{"formula": "subsurface interstitial F under the Al-terminated θ-CuAl2(001) surface", "case": "1.4 F atoms/nm², most stable site 2.15 to 5 Å deep", "xc": "RPBE on rescaled rev-vdW-DF2 geometries", "remark": "the same calculation in rev-vdW-DF2 missed its lab check on pure metals", "E_abs of F (gas ref. HF − 0.5 H₂, exothermic negative) [eV]": 0.00}
{"formula": "Si-terminated C49-TiSi₂(021) slab with B in a subsurface interstitial position", "case": "axes a < c < b, 1.2 B atoms/nm², most stable site up to 2.37 Å deep", "xc": "rev-vdW-DF2", "remark": "this method missed its lab check on pure metals; the real surface would probably be partly covered by its own adatoms; metastable, as a structure with a displaced host atom lies lower", "solution energy of boron with respect to gaseous BH₃ less 3/2 H₂ (exothermic negative) [eV]": 0.39, "E_rel with respect to B_ads [eV]": 1.16}
{"formula": "interstitial hydrogen beneath the stepped Ir(211) surface", "case": "1.4 H atoms/nm², lowest-energy site 2.15–4.3 Å below the surface", "xc": "BEEF-vdW on rescaled rev-vdW-DF2 geometries", "absorption energy of H relative to ½ H₂(g) (negative = exothermic) [eV]": 1.17}
{"formula": "subsurface hydrogen occupying an interstitial position in W(100)", "case": "1.2 H atoms/nm², lowest-energy site 2.15–4.3 Å below the surface", "xc": "rev-vdW-DF2", "absorption energy of H relative to ½ H₂(g) (negative = exothermic) [eV]": 0.82}
{"formula": "subsurface interstitial P under the Pd(100) surface", "case": "1.6 P atoms/nm², most stable site 2.15 to 4.3 Å deep", "xc": "BEEF-vdW on rescaled rev-vdW-DF2 geometries", "remark": "the same calculation in rev-vdW-DF2 missed its lab check on pure metals", "solution energy of phosphorus with respect to gaseous PH₃ less 3/2 H₂ (exothermic negative) [eV]": -1.52, "E_rel with respect to P_ads [eV]": 1.07}
{"formula": "δ-Ni₂Si(100), Ni termination, with F in a subsurface interstitial site", "case": "b<a<c axes, F at 1.9 atoms per nm², lowest-energy site in the 2.15–4.3 Å depth range", "xc": "RPBE on rescaled rev-vdW-DF2 geometries", "remark": "the same calculation in rev-vdW-DF2 missed its lab check on pure metals; the clean slab may be magnetic; metastable, as a structure with a displaced host atom lies lower", "E_abs of F (gas ref. HF − 0.5 H₂, exothermic negative) [eV]": 3.69}
{"formula": "subsurface interstitial C under the ferromagnetic Ni(111) surface", "case": "C: 2.1 at./nm², strongest-binding site ≤ 2.15 Å deep", "xc": "r2SCAN+rVV10 on rescaled rev-vdW-DF2 geometries", "remark": "the same calculation in rev-vdW-DF2 missed its lab check on pure metals", "absorption energy (μ_C = E(CH₄) − 2 E(H₂), gas-phase references, exothermic negative) [eV]": 1.98, "E_rel with respect to C_ads [eV]": -0.37}
{"formula": "subsurface silicon occupying an interstitial position in Pt(111)", "case": "Si: 2.1 at./nm², strongest-binding site ≤ 2.15 Å deep", "xc": "rev-vdW-DF2", "remark": "this method missed its lab check on pure metals; metastable, as a structure with a displaced host atom lies lower", "absorption energy (Si taken from solid Si, negative if exothermic) [eV]": -1.25, "E_rel with respect to Si_ads [eV]": 0.40}